DFT results

low-cristobalite SiO2(101) carrying 4.9 Si-H moieties per nm², reaction Si-H* + aniline → Si-NHPh* + H2, 1.63 nm² surface unit cell / ωB97M-V//r2SCAN+rVV10 (remark: r2SCAN+rVV10 missed its lab check on barriers) / energy barrier with respect to the adsorbed state 2.02 eV / TS energy relative to separated reactants 1.51 eV